Calculated properties

crystal & space group & system & theory & remark & overall reaction energy per atom removed [eV] \\
\hline
glassy HfF$_4$ & - & reaction Hf* + 4 F* + 4 H2(g) → Hf vacancy + HfH4(g) + 4 HF(g) at a top Hf atom (originally bonded to 6 F), surface unit cell of 1.39 nm² & rev-vdW-DF2//r²SCAN+rVV10 & r2SCAN+rVV10 missed its lab check on which materials etch; one site of one small amorphous model & 11.64 \\
ScF3(100) at its fivefold site & - & reaction Sc* + 3 F* + 2 HI(g) → Sc vacancy + ScFI2(g) + 2 HF(g) at a top Sc atom (originally bonded to 5 F), 1.62 nm² cell & r²SCAN+rVV10 & this method missed its lab check on which materials etch; includes a rearrangement of the surface; the vacancy's form may be peculiar to r2SCAN+rVV10 & 5.79 \\
LaCl$_3$ in its bulk form & P63/m & etch reaction LaCl3(s) + C2H6(g) → LaCl2(C2H5)(g) + HCl(g) & ωB97M-V//r²SCAN+rVV10 & only r2SCAN+rVV10 has a lab check's verdict & 6.40 \\
hexacoordinate site on the (01-12) face of GaF$_3$ & - & reaction Ga* + 3 F* + 3 C2H6(g) → Ga vacancy + Ga(C2H5)3(g) + 3 HF(g) at a top Ga atom (originally bonded to 6 F), surface unit cell of 2.01 nm² & RPBE//r²SCAN+rVV10 & r2SCAN+rVV10 missed its lab check on which materials etch & 5.22 \\
NiO in its bulk form & Fm-3m & etch reaction NiO(s) + 2 HCl(g) + 2 PMe3(g) → NiCl2(PMe3)2(g) + H2O(g) & rev-vdW-DF2//r²SCAN+rVV10 & only r2SCAN+rVV10 has a lab check's verdict; another spin state is close in energy & -2.96 \\
fluorinated m-ZrO$_2$(-111) with 18.0 F/nm² & - & reaction Zr* + 4 F* + Hacnac(g) → Zr vacancy + ZrF3(acnac)(g) + HF(g) (acnac = 4-iminopent-2-en-2-olate) at a top Zr atom (originally bonded to 6 F; already out on the surface, 6.4 Å from its lattice site), rebuilt surface structure, A$_{cell}$ = 1.33 nm² & ωB97M-V//r²SCAN+rVV10 & r2SCAN+rVV10 missed its lab check on which materials etch; the surface has many rebuilt forms, and lower ones may exist; the surface is metastable, as it has a lower form & 2.34 \\
α-AlF$_3$(01-12) at its fivefold-coordinated site & - & reaction Al* + 3 F* + iPrOH(g) → Al vacancy + AlF2(OiPr)(g) + HF(g) at a top Al atom (originally bonded to 5 F), surface unit cell of 1.92 nm² & HSE06-D3(BJ)//r²SCAN+rVV10 & r2SCAN+rVV10 missed its lab check on which materials etch & 5.66 \\
LiF in its bulk form & Fm-3m & etch reaction LiF(s) + en(g) → LiF(en)(g) (en = ethylenediamine) & RPBE//r²SCAN+rVV10 & only r2SCAN+rVV10 has a lab check's verdict & 1.22 \\